First-principles data

Crystal, Symmetry, Case, Method, Result, experiment
Fe6GaSn intermetallic, "P-6m2, No. 187", external pressure of 5 GPa, PBE, density of states within about 0.2 eV of the Fermi level 0.561 states/eV per atom; spin polarisation near the Fermi level -26.92 %; largest spin moment on one atom 2.208 μB, -
La3Pb intermetallic, "Pm-3m, No. 221", -, r2SCAN+SOC, density of states within about 0.2 eV of the Fermi level 1.353 states/eV per atom, -
PdNi6Al intermetallic, "P4/mmm, No. 123", -, PBEsol, density of states within about 0.2 eV of the Fermi level 1.292 states/eV per atom; spin polarisation near the Fermi level -58.04 %; largest spin moment on one atom 0.502 μB, -
MoB2 (molybdenum boride), "P6_3/mmc, No. 194", -, r2SCAN, density of states within about 0.2 eV of the Fermi level 0.183 states/eV per atom; shear modulus (Hill average) 234.0 GPa; Young's modulus (Hill average) 554.8 GPa; elastic constant C11 532.2 GPa; elastic constant C12 183.7 GPa; elastic constant C13 89.04 GPa, MoB2 (phase not stated): Young's modulus 569 GPa